Calculated properties

orthorhombic Sr3Ca5Mn8O24 in Pmc2_1, No. 26 / r2SCAN meta-GGA / μ_0M of the weak FM component: 12.9 mT
rhombohedral LiMnF3 in R3c, No. 161 / r²SCAN+U / μ_0M of the weak FM component: 3.5 mT
CrF3 in R-3c / r²SCAN+U / μ_0M of the weak FM component: 60.9 mT
monoclinic Mn2Fe2OsF15 in C2/c, No. 15 / r²SCAN+U / μ_0M of the weak FM component: 29.3 mT
orthorhombic MnPoO3 in Pnma, No. 62 / r²SCAN+U / μ_0M of the weak FM component: 25.2 mT